Calculated properties

| Formula | Space group | Case | Method | Result |
|---|---|---|---|---|
| LiBa3Cu2Se2SF3 | Pmmn, no. 59 | - | HSE06 | magnetic moment 0.0 μB per atom |
| CaBe3O4 | P-62c, no. 190 | - | r²SCAN | density 2.79 g/cm³; energy above competing phases 77 meV/atom; cohesive energy 6.05 eV/atom |
| Zr3In | Pm-3m | - | r²SCAN | bulk modulus 100 GPa |
| Ca2Ta5C6 | R-3m, no. 166 | - | r²SCAN | density 10.18 g/cm³; cohesive energy 7.39 eV/atom; states at Fermi level 0.305 per eV per atom |
| Ta2WC3 | P-3m1 | dilute Cu solute | r²SCAN | heat of solution of Cu 1.34 eV; heat of solution of Cu at saturation 1.34 eV; change of volume by one atom of Cu -0.4 Å³; excess of the heat at saturation over that from the element 0.00 eV |
| GdTiNbO6 | Pnc2, no. 30 | - | HSE06 | calculated band gap 4.9 eV |
| CsSbH2 | Amm2, no. 38 | - | HSE06 | calculated band gap 1.4 eV |
| La4Mg6IrSn6 | Im-3m, no. 229 | (211) slab | r²SCAN | work function 3.6 eV |